Computed values

DD-RSH-CAM predicts that the Na_i defect in O6Pb2TiZr (R3m) has a nearest-neighbour distance dNN of Na (neighbour: O), charge +1 of 2.13 Å and a nearest-neighbour distance dNN of Na (neighbour: O), charge 0 of 2.15 Å.

RPBE//r2SCAN+rVV10 predicts that the reaction HCl(g) → Cl(surface) + 1/2 H2(g) on clean GaAs(110) surface after uptake of 17.7 Cl atoms/nm² (1.35 nm² cell) (remark: r2SCAN+rVV10 missed its lab check on metals; a rebuilt layer, which a real surface needn't reach) has an integral reaction energy at this coverage, averaged from zero coverage of -0.19 eV.

r2SCAN predicts that a Zn atom (bonded to 4 O at 1.93 to 2.09 Å) in amorphous 2:2:1 indium-gallium-zinc oxide (defect-free, quenched sample 7) (remark: such values missed their lab check; a learned potential made the glass) has a QCC C_Q for Zn-67 of -18.6 MHz and a ηQ of 0.64.

r2SCAN predicts that an interstitially incorporated O2 molecule in amorphous indium-zinc oxide (In:Zn molar ratio of 1:2) (mean over sites beside voids, Fermi level at the conduction band minimum, against O2 gas) (remark: a learned potential made the glass; not checked against measurements, and a related check on crystals missed; without dispersion) has a ΔEf (charge 0) of 0.81 eV, a ΔEf (charge -1) of 0.37 eV and a ΔEf (charge -2) of 0.22 eV.

transition-state theory on HSE06-D3(BJ)//r2SCAN+rVV10 gives the reaction MoOF4 → MoOF3* + F* on native oxide of tungsten, modeled as amorphous WO3 with 4.1 OH per nm² (1.46 nm² cell, gas at 10 Pa) (remark: r2SCAN+rVV10 missed its lab check on sticking probabilities; one patch of a glass that a learned potential made; other bonds change too; the product can fall back, so it assumes a further step that takes 1 s; with estimated vibrations) a log10 of the net rate per site in s⁻¹ at 150 °C, ignoring competing reactions of -6.2, a log10 of the net rate per site in s⁻¹ at 250 °C, ignoring competing reactions of -7.6, a log10 of the net rate per site in s⁻¹ at 350 °C, ignoring competing reactions of -8.4 and a log10 of the net rate per site in s⁻¹ at 450 °C, ignoring competing reactions of -9.0.

r2SCAN ΔSCF on r2SCAN+rVV10 geometries gives an O atom (bonded to H and C, and to Ta of the surface) of intact adsorbed EtOH on bare cubic TaN(100), distorted (coverage 0.65 per nm²) (remark: not checked against measurements; the thin slab distorts; the surface is metastable, as it has a lower form; the slab is probably too thin, so it may be 0.4 eV off) a core-level O 1s binding-energy shift (relative to O bonded to H and C in gaseous EtOH, after adding the adsorbate-free surface's work function) of -0.90 eV, an initial-state part of the O 1s shift (relative to O bonded to H and C in gaseous EtOH, after adding the adsorbate-free surface's work function) of 2.03 eV and a final-state (screening) part of the O 1s shift (relative to O bonded to H and C in gaseous EtOH, after adding the adsorbate-free surface's work function) of -2.93 eV.

HSE06 on r2SCAN+rVV10 geometries gives Ca-alloyed SrZrO3 perovskite with 2 Ca on the Sr sublattice per 8 formula units (one quasi-random cell, stress-free) (remark: not checked against measurements) a ΔEf w.r.t. 0.75 SrZrO3 + 0.25 CaZrO3 (both perovskite) of 34.9 meV per formula unit.

LC-ωPBE-D3(BJ)/SMD//B3LYP-D4 predicts that Si-O bond breaking by H2O, with assistance from HF, in the water-solvated Si(OSiH3)2(OH)-OSiH3 cluster model of SiO2 (3 further explicit waters, etchant at 1 mol/L, associative path) (remark: this method missed its lab check) has an activation free energy at 25 °C (largest rise from the reactants or any earlier minimum) of 83.2 kJ mol⁻¹ and a log10 of the pseudo-first-order Eyring rate constant per bond in s⁻¹ at 25 °C and 1 mol/L etchant of -1.8.

CCSD(T)//ωB97X-D3(BJ) gives cleavage of the GaCl–O bond in gas-phase GaOCl (remark: not checked against measurements) a bond dissociation energy at 0 K of 3.16 eV.

r2SCAN predicts that an O atom (bonded to 4 In; 3.32 Å from the defect) at an O vacancy holding one H (charge -1; as H on metal; the missing O was bonded to 2 In and 1 Ga; nearest metals Ga at 1.9 Å, In at 2.2 Å, In at 2.5 Å, In at 3.5 Å and In at 3.7 Å) in amorphous 3:1:1 indium-gallium-zinc oxide (remark: not checked against measurements; a learned potential made the glass; it may ionize in a larger cell; metals trap two of the electrons, and in HSE06 such forms are almost never as stable as charge +1; without the cell's charged background, about 0.2 eV higher per unit of positive charge; with the core hole its sign may differ) has an O 1s binding energy shift without final-state effects, relative to the O average in the defect-free film of -0.19 eV and an O 1s binding energy shift without final-state effects, relative to the same atom in the absence of the defect of 0.06 eV.

rev-vdW-DF2 gives O(ads) on the Cu (100) facet (1.7 O atoms/nm², most stable site) a maximum displacement of the host atoms of 0.10 Å and a strain energy in the host matrix of 0.10 eV.

optB88-vdW//rev-vdW-DF2 predicts that the elementary step *SiHOC(CH3)(CHC(CH3)(O)) → *acac + *SiH over PtSi(011) (Si-terminated, cell with b < a < c) (acac: acetylacetonate) (remark: not checked against measurements) has a reaction energy with each species adsorbed separately of 0.63 eV.

r2SCAN predicts that an O vacancy holding one H in amorphous Ga2O3 (charge 0, with H bonded to Ga at 1.56 Å, Ga at 2.17 Å, and 2.47 Å from the nearest O) (remark: a learned potential made the glass) has a Bader charge of the hydrogen atom of -0.47 e.

r2SCAN gives amorphous indium gallium zinc oxide (In:Ga:Zn = 1:3:2 in atomic ratio) with interstitial hydrogen (Fermi level at the conduction band minimum, against ½H2) (remark: a learned potential made the glass; not checked against measurements) a sample-to-sample standard deviation of E_form at the most favourable site, charge state +1 of 0.17 eV and a σ(E_f) across samples (lowest-energy site, q = -1, only the hydride for q = -1) of 0.11 eV.

r2SCAN + transition-state theory predicts that amorphous indium gallium zinc oxide (In:Ga:Zn = 3:1:2 in atomic ratio) with interstitial hydrogen (168-atom sample no. 1) (remark: a learned potential made the glass; the activation energy is too high, to judge by measurements) has a log10 diffusion coefficient (cm²/s) of the defect with charge +1 at T = 100 °C of -15.4, a log10 diffusion coefficient (cm²/s) of the defect with charge +1 at T = 200 °C of -12.7, a log10 diffusion coefficient (cm²/s) of the defect with charge +1 at T = 300 °C of -10.9 and a log10 diffusion coefficient (cm²/s) of the defect with charge +1 at T = 400 °C of -9.7.

RPBE ΔSCF on r2SCAN+rVV10 geometries predicts that a surface W atom (bonded to 10 W, and to 3 C of the adsorbate; level with the adsorbate-free surface's top heavy atom) beside reacted thiophene (split into C4H4 (on W) and S (on W)) on bare W(110) (coverage 0.88 per nm²) (remark: its lab check passed, but had no case like this; other products may be lower) has a W 4f7/2 core-level binding energy relative to EF (calibrated against one experimental peak) of 31.21 eV and a W 4f7/2 BE shift from the substrate signal of -0.19 eV.

ωB97M-V//r2SCAN+rVV10 gives the reaction [C2H3O2]* + Ru(dmpd)2 → dmpd* + [C2H3O2]Ru(dmpd) (Ru(dmpd)2 = bis(2,4-dimethylpentadienyl)ruthenium) at a full inhibitor layer of acetic acid (bound by AcOH + OH* → C2H3O2* + H2O; 3.4 per nm²), less one molecule per cell, on amorphous SiO2 with 4.1×10¹⁴ OH/cm² (1.45 nm² cell) (remark: not checked against measurements; a spectator ligand has slipped on or left its metal; one patch of a glass that a learned potential made; the slab has a lower form) a reaction energy with the products still adsorbed, referenced to the separated reactants of 0.82 eV.

ωB97M-V//ωB97X-D3(BJ) predicts that the gas-phase dissociative ionization e⁻ + Si(CH2SiMe3)(OMe)3 → Si(OMe)3⁺ + CH2SiMe3 + 2 e⁻ (remark: not checked against measurements) has a 0 K thermochemical threshold energy of 10.27 eV.

ωB97M-V//ωB97X-D3(BJ) gives the gas-phase dissociative electron attachment e⁻ + Ga(CH2Ph)Cl2 → GaCl2 + CH2Ph⁻ (remark: not checked against measurements) a 0 K thermochemical threshold energy of 1.79 eV.

PW6B95-D3(BJ)//ωB97X-D3(BJ) gives the gas-phase silylation reaction TiBr4 + SiH2Cl2 → Ti(SiHCl2)Br3 + HBr (remark: not checked against measurements) a ΔH of reaction at 298 K of 153.6 kJ mol⁻¹.

scalar-relativistic Hartree-Fock gives a pair of neutral Ca and Bi atoms in vacuum (lowest electronic state found, relative to the separate atoms) (remark: not checked against measurements; lacks spin-orbit coupling, which matters here) a pair potential V(r) at r = 1.8 Å of 13.51 eV, a pair potential V(r) at r = 2 Å of 7.473 eV, a pair potential V(r) at r = 2.2 Å of 4.073 eV, a pair potential V(r) at r = 2.4 Å of 1.941 eV and a pair potential V(r) at r = 2.6 Å of 0.847 eV.

PBEsol gives wurtzite-structure AlN containing 4.17 at.% gallium and 4.17 at.% yttrium relative to total cations (stress-free, one quasi-random Al44Ga2Y2N48 cell, single domain) (remark: not checked against measurements) an e33 of 1.62 C/m2, an e31 of -0.65 C/m2, an e15 of -0.37 C/m2 and an effective thin-film piezoelectric coefficient e31,f of -1.19 C/m2.

transition-state theory on rev-vdW-DF2//r2SCAN+rVV10 predicts that the reaction O-H* + MoCl5 → O-MoCl4* + HCl at a full inhibitor layer of butanoic acid (bound by nPrCOOH + OH* → C4H7O2* + H2O; 4.5 per nm²) on amorphous Al2O3 with 7.2×10¹⁴ OH/cm² (1.11 nm² cell, gas at 10 Pa) (remark: not checked against measurements; from a constrained structure, not a true saddle; one patch of a glass that a learned potential made; the slab has a lower form; with estimated vibrations) has a log10(k/s⁻¹) from the adsorbed state at 400 °C of -19.3.

r2SCAN+rVV10 predicts that an isolated slab with 6 metal-atom layers built from bulk ferroelectric Pca21 Hf0.5Zr0.5O2 in the (010) orientation (polar axis c, Hf and Zr in alternate planes, with 1 × (O replaced by NH) on each face per 27 Å² cell) (remark: not checked against measurements) has a σ_surf along the 5.06 Å cell vector (tension-positive convention) of 2.80 N/m, an in-plane surface stress normal to the 5.06 Å lattice vector (positive = tensile) of 3.83 N/m and a shear surface stress along the 5.06 Å cell edge (absolute value) of 0.03 N/m.

HISS predicts that an O vacancy with added S near the interface of amorphous SiO2 on amorphous InGaZnO4 (1.3 Å into the amorphous InGaZnO4 from interface 1) (remark: one site in one model; a metastable level in HSE06; includes a wider rearrangement of the stack; the same calculation in HSE06 missed its lab check) has a thermodynamic transition level ε(+3/+2) relative to the valence band maximum of amorphous InGaZnO4 of 1.59 eV and a thermodynamic transition level ε(+1/0) relative to the valence band maximum of amorphous InGaZnO4 of 1.43 eV.

HSE06-D3//r2SCAN+rVV10 predicts that NF3 adsorption on Si(100)-2×1 with a single H on each atom of every dimer (coverage 0.85 per nm², reacted: split into NF (on Si) and 2 × F (on Si), 2 F-N bonds opened) (remark: not checked against measurements; other products may be lower) has a reactive adsorption energy from the gas (negative if exothermic) of -6.84 eV.

RPBE//r2SCAN+rVV10 predicts that the etch step *Hf + *OH + HBr(g) → *Hf-Br + H2O(g) (HBr turning OH into H2O) on monoclinic HfO2(-111) slab with a hydroxylated surface, OH densities 2.3 per nm² (terminal) and 2.3 per nm² (bridging) (1.31 nm² cell) (remark: not checked against measurements) has a ΔE_ads before reaction (negative if bound) of 0.04 eV, a net reaction energy including product desorption, relative to the separated reactants of -0.46 eV, a ΔE from separated reactants to adsorbed products, prior to desorption of -0.94 eV and a product desorption energy of 0.48 eV.

harmonic transition-state theory on rev-vdW-DF2 gives SiHBr2_ads → SiHBr_ads + Br_ads on silicon-terminated tetragonal WSi2(112) (remark: this method missed its lab check on barriers; no saddle, as the path falls straight to the products) a log10(kf/s⁻¹) at 200 °C of 13.0, a log10(kf/s⁻¹) at 300 °C of 13.1 and a log10(kf/s⁻¹) at 400 °C of 13.1.

r2SCAN predicts that an In atom (neighbours O at 2.09, 2.12, 2.16, 2.16 and 2.21 Å; nearest metal Ga at 3.00 Å; 4.37 Å from the defect) at interstitial H (charge 0; as H on metal; nearest metals Zn at 1.7 Å, Zn at 1.8 Å, In at 3.0 Å, Zn at 3.1 Å and Ga at 3.5 Å) in low-density amorphous InGaZnO4 (5.24 g/cm³) (remark: a learned potential made the glass; the structure isn't a minimum in HSE06; this form is never the stable one in HSE06) has a s-projected atomic spin population (PAW sphere) of -0.002 electrons, a p-orbital spin population in the atom's PAW sphere of 0.001 electrons and a d-projected spin population within the atomic PAW sphere of 0.002 electrons.

r2SCAN predicts that SiC (polytype 3C, space group F-43m, dopant Ga, Si-site dopant occupancy 3.7%, concentration 1.8×10²¹ cm⁻³) (periodic array of neutral dopants, at the undoped r2SCAN lattice, no spin-orbit coupling) (remark: not checked against measurements) has a folding-corrected band slope dE/dk at the Fermi surface relative to the undoped band's of 0.92, a spectral weight of the band crossing EF after unfolding of 79 %, a Ga-projected weight of the band at EF of 7.0 % and a site-projected band weight at the Fermi surface (replaced atom, before doping) of 1.0 %.

scalar-relativistic PBE0 gives a pair of neutral Pt and Au atoms in vacuum (lowest electronic state found, relative to the separate atoms) (remark: not checked against measurements) a pair potential V(r) at r = 1 Å of 344.1 eV and a pair potential V(r) at r = 1.1 Å of 216.9 eV.

PBEsol ΔSCF on r2SCAN+rVV10 geometries predicts that a C atom (in C2H5Ga; bonded to 2 H, C and Ga) of reacted GaEt3 (split into C2H5Ga (on Al and Ru) and 2 × C2H5 (on Ru)) on bare RuAl(110) (coverage 1.00 per nm²) (remark: not checked against measurements; other products may be lower) has a core-level C 1s binding-energy shift (relative to C bonded to 2 H, C and Ga in gaseous GaEt3, after adding the adsorbate-free surface's work function) of -0.76 eV.